the product complex of the gas-phase ligand exchange Rh(acac)(cod) + SiH2Cl2 → Rh(cod)Cl + SiH2ClOC(CH3)(CHC(CH3)(O)), singlet; acac: acetylacetonate, cod: 1,5-cyclooctadiene | ωB97X-D3(BJ) | entropy at 298 K and 1 bar relative to the separated reactants -175.8 J/(mol K) | Rh-Cl distance (additional bond between the two reactants) 2.45 Å | Rh-Cl Mayer bond order (additional bond between the two reactants) 0.44 | total Hirshfeld charge on the first reactant's atoms 0.30 e
intermediate structure in the gas-phase conversion of CuCl and SiH4 into CuH(SiH3)Cl by oxidative addition, spin singlet, original and newly formed bonds coexisting | ωB97X-D3(BJ) | entropy at 298 K and 1 bar relative to the separated reactants -106.6 J/(mol K) | total Hirshfeld charge on the first reactant's atoms -0.11 e
the reactant complex of the gas-phase insertion MoCl4 + SiH2 → Mo(SiH2Cl)Cl3, triplet | ωB97X-D3(BJ) | entropy at 298 K and 1 bar relative to the separated reactants -141.2 J/(mol K) | Mo-H distance (additional bond between the two reactants) 1.92 Å | Mo-H Mayer bond order (additional bond between the two reactants) 0.35 | total Hirshfeld charge on the first reactant's atoms 0.05 e | net spin population on the first reactant's atoms 1.96
reactant-side complex (gas-phase oxidative addition, Ni(CO)3 + NH3 → NiH(NH2)(CO)3), singlet state | ωB97X-D3(BJ) | entropy at 298 K and 1 bar relative to the separated reactants -135.2 J/(mol K) | total Hirshfeld charge on the first reactant's atoms -0.23 e
intermediate structure in the gas-phase conversion of IrCl(CO)2 and H2 into IrH2Cl(CO)2 by oxidative addition, spin singlet, original and newly formed bonds coexisting | ωB97X-D3(BJ) | entropy at 298 K and 1 bar relative to the separated reactants -118.7 J/(mol K) | total Hirshfeld charge on the first reactant's atoms -0.16 e
post-reaction complex of the ligand exchange TaBr5 + Al(CH3)2Cl → TaBr4Cl + Al(CH3)2Br in the gas phase, singlet state | ωB97X-D3(BJ) | entropy at 298 K and 1 bar relative to the separated reactants -180.0 J/(mol K) | Br-Al distance (additional bond between the two reactants) 2.45 Å | Br-Al Mayer bond order (additional bond between the two reactants) 0.58 | total Hirshfeld charge on the first reactant's atoms 0.10 e
reactant complex of the gas-phase oxygen transfer MoI4 + N2O → MoOI4 + N2, triplet state | ωB97X-D3(BJ) | entropy at 298 K and 1 bar relative to the separated reactants -110.8 J/(mol K) | total Hirshfeld charge on the first reactant's atoms 0.00 e | net spin population on the first reactant's atoms 2.00
reactant complex of the gas-phase reaction Hf(CH3)2Cp2 + Si(OH)(OSiH3)3 → Hf(CH3)Cp2(OH) + Si(CH3)(OSiH3)3, singlet; second reactant: a molecular model of a lone silanol; surface modeled: silica | ωB97X-D3(BJ) | entropy at 298 K and 1 bar relative to the separated reactants -195.8 J/(mol K) | total Hirshfeld charge on the first reactant's atoms 0.05 e
post-reaction complex of the ligand exchange TiI4 + Al(CH3)3 → Ti(CH3)I3 + Al(CH3)2I in the gas phase, singlet state | ωB97X-D3(BJ) | entropy at 298 K and 1 bar relative to the separated reactants -157.8 J/(mol K) | I-Al distance (additional bond between the two reactants) 2.63 Å | I-Al Mayer bond order (additional bond between the two reactants) 0.61 | total Hirshfeld charge on the first reactant's atoms 0.07 e
the reactant complex of the gas-phase abstraction Al(CH3CH(CH3)O)(CH3)2 + OH → Al(CH3CH(CH3)O)(CH2)(CH3) + H2O, doublet | ωB97X-D3(BJ) | entropy at 298 K and 1 bar relative to the separated reactants -142.5 J/(mol K) | Al-O distance (additional bond between the two reactants) 1.72 Å | Al-O Mayer bond order (additional bond between the two reactants) 1.17 | total Hirshfeld charge on the first reactant's atoms 0.26 e | net spin population on the first reactant's atoms 0.98
the reactant complex of the gas-phase abstraction SiH(CH3)3 + O → Si(CH3)3 + OH, triplet | ωB97X-D3(BJ) | entropy at 298 K and 1 bar relative to the separated reactants -88.5 J/(mol K) | total Hirshfeld charge on the first reactant's atoms 0.01 e | net spin population on the first reactant's atoms 0.10
reactant complex of the gas-phase reaction Mo(MeCp)(CO)(NO) + HOSiH2OSiH2OH → MoH(OSiH2OSiH2OH)(MeCp)(CO)(NO), singlet; second reactant: a molecular model of a pair of neighbouring silanols; surface modeled: silica | ωB97X-D3(BJ) | entropy at 298 K and 1 bar relative to the separated reactants -216.2 J/(mol K) | Mo-Si distance (additional bond between the two reactants) 2.49 Å | Mo-Si Mayer bond order (additional bond between the two reactants) 0.72 | Mo-H distance (additional bond between the two reactants) 1.73 Å | Mo-H Mayer bond order (additional bond between the two reactants) 0.61 | total Hirshfeld charge on the first reactant's atoms 0.19 e
an intermediate of the gas-phase ligand exchange TaCl5 + Al(N(CH3)2)3 → Ta(N(CH3)2)Cl4 + Al(N(CH3)2)2Cl, singlet, with both the old and the new bonds | ωB97X-D3(BJ) | entropy at 298 K and 1 bar relative to the separated reactants -196.5 J/(mol K) | total Hirshfeld charge on the first reactant's atoms 0.04 e
pre-reaction adduct in the vapor-phase ligand substitution InCl3 + SiH3N(CH3)2 → In(N(CH3)2)Cl2 + SiH3Cl, singlet state | ωB97X-D3(BJ) | entropy at 298 K and 1 bar relative to the separated reactants -167.6 J/(mol K) | total Hirshfeld charge on the first reactant's atoms -0.29 e
the reactant complex of the gas-phase oxidative addition Ir(C2H4)Cp + HI → IrH(C2H4)CpI, singlet | ωB97X-D3(BJ) | entropy at 298 K and 1 bar relative to the separated reactants -145.0 J/(mol K) | total Hirshfeld charge on the first reactant's atoms -0.20 e
the reactant complex of the gas-phase addition MoO2F2 + H2O → MoO(OH)2F2, singlet | ωB97X-D3(BJ) | entropy at 298 K and 1 bar relative to the separated reactants -131.7 J/(mol K) | total Hirshfeld charge on the first reactant's atoms -0.17 e